4H-silicon carbide, As-for-Si substitution next to a vanadium-for-Si substitution, in its lowest form at each charge by DD-r2SCAN (remark: the pair may not be bound; not checked against measurements) → lowest of the three principal elastic dipole components, charge +2, Fermi level pinned to the VBM (positive = lattice dilation) -1.4 eV, intermediate principal value of the force dipole tensor (elastic dipole, positive for dilation of the crystal) in the +2 charge state, EF at the valence band top 9.5 eV, highest principal component of the elastic dipole tensor, P_max (charge state +2, Fermi level at the valence band maximum, positive for expansion of the host) 9.8 eV
O interstitial in the interfacial region of amorphous Al₂O₃ on the (-201) surface of β-Ga₂O₃, 0.7 Å into the β-Ga2O3 from interface 1, bonded to 3 Ga at charge +1, bonded to 3 Ga at charge -2 by HSE (remark: one site in one model; the defect moves or rebonds away from this site; not converged with the cell's size; its depth differs with its charge; this method missed its lab check; includes rebonding) → ΔQ between the relaxed geometries of charge states 0 and -2 16.3 amu^½ Å
amorphous InZnO_x (In/Zn = 1/1), O atom (bonded to 2 In and 2 Zn; 3.36 Å from the defect) at interstitial H (charge -1; as a hydroxyl; nearest metals In at 2.2 Å, Zn at 2.3 Å, Zn at 2.3 Å, Zn at 2.5 Å and Zn at 2.8 Å) by r²SCAN (remark: such values missed their lab check; a learned potential made the glass; it may ionize in a larger cell; metals trap two of the electrons, and in HSE06 such forms are almost never as stable as charge +1) → ¹⁷O C_Q 4.42 MHz, quadrupolar asymmetry parameter ηQ 0.27
Hf(OH)₃–OHf(OH)₃ + H2O (aqueous Hf–O cleavage, HfO₂ cluster model), 4 further explicit waters, in pure water, hydrolysis by PBE0-D3(BJ)/SMD//B3LYP-D4 (remark: this method missed its lab check; the change with temperature is unreliable; the metal has fewer neighbors than in many solids, so may react far more easily than its film; the metal may hold too few waters; ωB97M-V's barriers on metals are below measured ones; forms with a further bridge, which can be much lower, were left out) → base-10 logarithm of the per-bond Eyring rate (s⁻¹) in neat water at 80 °C 3.9, base-10 logarithm of the per-bond Eyring rate (s⁻¹) in neat water at 160 °C 5.5